Calculated properties

Crystal & Space group & Case & Method & Remark & Result \\
\hline
In-Ga-Zn oxide (amorphous, 4:1:1 metal atomic ratio) & - & O vacancy (charge +1; the missing O was bonded to 3 In; nearest metals In at 1.8 Å, In at 2.3 Å, In at 2.7 Å, In at 3.8 Å and In at 3.9 Å) & DFT (r2SCAN) & not checked against measurements; a learned potential made the glass; it may ionize in a larger cell; this form is never the stable one in HSE06 & standard deviation of the whole ESR pattern from In, Ga and H hyperfine splittings 212.3 mT; standard deviation of the whole ESR pattern from In, Ga and H hyperfine splittings (without the nucleus that adds most) 135.2 mT; participation ratio of the spin (as a share of a cell of about 170 atoms) 0.091 \\
gaseous AsH(SMe) & - & name: hydrido(methanethiolato)arsenic & ωB97M-V//ωB97X-D3(BJ) & not checked against measurements & adiabatic electron affinity 1.34 eV \\
bare (110) face of molybdenum & - & reaction C6H5* + H2 → C6H6 + H* at a full inhibitor layer of benzenethiol (bound by PhSH → C6H5* + S* + ½ H2; 2.0 per nm²), 10 Pa gas pressure, 1.54 nm² cell & transition-state theory on r2SCAN+rVV10 & this method missed its lab check on layers' densities and losses & Arrhenius activation energy of desorption of the gaseous product (250 °C) 2.46 eV; log10 of the prefactor of desorption of the gaseous product in s⁻¹ (250 °C) 17.4; log10 of the rate constant of desorption of the gaseous product in s⁻¹ (250 °C) -6.3 \\
clean Si(100)-p(2×2) with buckled dimers & - & C atom (bonded to H, 2 C and Mg; one of 4 alike) of intact adsorbed MgCp2, surface concentration Γ = 0.85 nm⁻² & r2SCAN ΔSCF on r2SCAN+rVV10 geometries & not checked against measurements; partly dissociated, with a bond stretched by over 18%; less sure, as electrons probably drifted into a level that the hole pulls down & core-level C 1s binding-energy shift (relative to C bonded to H, 2 C and Mg in gaseous MgCp2) -0.17 eV; final-state (screening) part of the C 1s shift (relative to C bonded to H, 2 C and Mg in gaseous MgCp2) -2.18 eV \\
ordered Hf$_{0.5}$Zr$_{0.5}$O$_{2}$ & Pc & Co substitutional on Hf, spin-polarized, total moment 2 μB at charge state +1 and 3 μB at charge state 0, not the lowest-energy structure but a metastable one at charge state 0 & DFT (r2SCAN) & the same atoms are lower as another defect; a lower electronic state was found; the host also self-traps holes; from an extrapolated curve; such barriers missed their lab check, and real ones can be far lower & classical capture barrier from the configuration-coordinate curves (hole capture at charge 0) 0.05 eV; Marcus capture barrier (hole capture at charge 0) 0.05 eV \\
Si(001)-(2×1):H surface, apart from the reacting sites & - & reaction CH3* + H* → CH4(g) (recombinative desorption) at the two atoms of one dimer (Si-CH3 and Ge-H), 2.36 nm² supercell & transition-state theory on rev-vdW-DF2//r2SCAN+rVV10 & r2SCAN+rVV10 missed its lab check on barriers; a higher saddle may lie on the way; other bonds change too; the surface rearranged as it relaxed & log10 of the rate constant of crossing the barrier in s⁻¹ (400 °C) -3.8; log10 of the rate constant of crossing the barrier in s⁻¹ (600 °C) 0.2; log10 of the rate constant of crossing the barrier in s⁻¹ (800 °C) 2.7; log10 of the rate constant of crossing the barrier in s⁻¹ (1000 °C) 4.4 \\
a-InGaZnO$_{4}$ at a low density of 5.24 g/cm³ & - & O atom (bonded to 2 In, 1 Ga and 1 Zn; 3.05 Å from the defect) at an O vacancy holding one H (charge -1; as H on metal; the missing O was bonded to 2 Ga and 1 Zn; nearest metals Ga at 1.4 Å, Ga at 1.4 Å, Zn at 1.9 Å, Ga at 3.8 Å and In at 3.8 Å) & DFT (r2SCAN) & such values missed their lab check; a learned potential made the glass; metals trap two of the electrons, and in HSE06 such forms are almost never as stable as charge +1 & quadrupole coupling C_Q of ¹⁷O -2.58 MHz; field-gradient asymmetry η 0.33 \\
the reaction Si3H8* + F* → SiH3SiH2SiH2* + HF* on Si-terminated Mo3Si(110) & - & - & rev-vdW-DF2 & not checked against measurements; an adsorbate has partly split & reaction energy (each species adsorbed separately) 0.98 eV \\